DFT results

1. S at the Σ7 (321)[-111] symmetric tilt grain boundary in bcc Mo, interstitial, 5.38 solute atoms per nm²: r2SCAN + Landauer transport (remark: this method missed its lab check on pure metals' clean boundaries; may not be converged) ΔγGB (specific resistance change from the clean GB) 0.314 fΩ m², Sharvin-corrected specific resistance 1.08 fΩ m², average electron reflection coefficient 56.3 %, ballistic Landauer conductance per unit area 0.5206 ×10¹⁵ S/m²
2. SiF3/W(110) adsorption system: rev-vdW-DF2 d(F_ads–W_surf), shortest 2.42 Å, d(Si_ads–W_surf), shortest 2.49 Å, longest intra-adsorbate F-Si bond length 1.68 Å
3. an isolated pair of neutral Zn and Mo atoms, lowest electronic state found, relative to the separate atoms: scalar-relativistic PBE0 (remark: not checked against measurements) potential energy of interaction with the atoms 2.2 Å apart 0.668 eV, potential energy of interaction with the atoms 2.4 Å apart -0.023 eV, potential energy of interaction with the atoms 2.6 Å apart -0.288 eV
4. isolated slab with 7 metal-atom layers built from bulk P21/c ZrO2 in the (110) orientation, no adsorbates: HSE06 on r2SCAN+rVV10 geometries (remark: this method missed its lab check; the k-mesh can miss a band edge) bulk-based ionization potential (IP) of the surface with higher E_vac 6.83 eV, ionisation energy from the bulk band edge (face with the lower vacuum level) 6.77 eV
5. a-InGaZnO4 model prepared by cooling at 3 K/ps, H atom (neighbours Ga at 1.56 Å (which has 3 O), Zn at 2.23 Å (4 O); nearest O at 2.52 and 2.56 Å) at an O vacancy holding one H (charge +1; as H on metal; the missing O was bonded to 1 Ga and 2 Zn; nearest metals Ga at 1.5 Å, Zn at 2.0 Å, Zn at 2.6 Å, Ga at 2.9 Å and Ga at 2.9 Å): r²SCAN (remark: such values missed their lab check, which had only other elements; a learned potential made the glass; includes a lasting rearrangement of the glass) ²H quadrupolar coupling constant (C_Q) 0.071 MHz, electric field gradient asymmetry parameter 0.14
6. zirconium nitride (No. 225), Mn hopping between interstitial positions: PBEsol on r2SCAN geometries (remark: not checked against measurements) migration energy for three-dimensional diffusion 0.47 eV, dissolution energy of Mn at the rate-limiting saddle point (reference: bulk manganese) 7.11 eV
7. clean hexagonal La2O3(0001), Cl atom (bonded to 3 La of the surface) of the adsorbed product of the step MoO2Cl2 → MoO2Cl* + Cl*, coverage 0.83 × 10¹⁴ cm⁻²: r2SCAN ΔSCF on r2SCAN+rVV10 geometries (remark: its lab check passed, but had no case like this; the product may have lower forms; a little less sure, as it converged slowly) Cl 2p3/2 binding energy (referenced to the vacuum level of the adsorbate-free surface, calibrated to one measured line) 203.16 eV
8. gaseous bis(diethylamino)silane (SiH2(NEt2)2), Si atom (bonded to 2 H and 2 N), isolated molecular species: RPBE ΔSCF on r2SCAN+rVV10 geometries Si 2p3/2 photoelectron peak position on a vacuum-referenced binding-energy scale calibrated with one experimental line 106.02 eV, Si 2p3/2 XPS peak shift in binding energy, referenced to Si with 4 bonded H neighbours in SiH4 vapour -1.08 eV